According to r²SCAN, Mg₃PI₃ (space group Pm, no. 6) has an average distance from the Mg site to the atoms in its nearest-neighbour shell of 2.452 angstrom.
At the r²SCAN level, TlLiMg₃O₄ (space group Cm, no. 8) shows an average distance from the Mg site to the atoms in its nearest-neighbour shell of 2.054 angstrom.